the gas-phase reaction AlMe2(OSiMe3) → AlMe2 + OSiMe3 by a collision-limit estimate on ωB97M(2)//PBE0-D3(BJ) (remark: not checked against measurements) → log10 of an upper bound on the high-pressure rate constant in s⁻¹ (200 °C) -44.5, log10 of an upper bound on the high-pressure rate constant in s⁻¹ (300 °C) -33.4, log10 of an upper bound on the high-pressure rate constant in s⁻¹ (400 °C) -25.6
B/P co-doped amorphous silica (3 B and 2 P per 14 Si, Si28B6P4O75 supercell), reaction B-O + HCl → B-Cl + H-O of one molecule with one B-O bond, one typical site, d(B–O) = 1.38 Å, ∠B–O–P = 142°, attacked B coordination 3 O, leaving O coordination 1 B + 1 P by rev-vdW-DF2 on r2SCAN+rVV10 geometries (remark: the same calculation in r2SCAN+rVV10 missed its lab check on reaction energies; the glass is a bond-switching model) → reaction energy (from the free gas and the empty glass, negative if favourable) 0.63 eV
Mo(NH2)(OH)* → Mo(H2O)(NH)* on the Mo/N-terminated β-Mo2N(001) surface by harmonic transition-state theory on r2SCAN+rVV10//rev-vdW-DF2 (remark: the same calculation in rev-vdW-DF2 missed its lab check on barriers) → log10 of the backward rate constant in s⁻¹ (300 °C) 8.9
initially clean Cu(100) after adsorption of 11.8 I atoms per nm², cell area 1.01 nm² by r2SCAN+rVV10 (remark: a rebuilt layer, which a real surface needn't reach) → mean Bader charge before the modification (surface Cu bonded to 2 I of the added atoms) -0.02 e, mean Bader charge after the modification (surface Cu bonded to 2 I of the added atoms) 0.17 e, mean length of the intact back bonds to Cu before the modification (surface Cu bonded to 2 I of the added atoms) 2.497 Å, mean length of the intact back bonds to Cu after the modification (surface Cu bonded to 2 I of the added atoms) 2.528 Å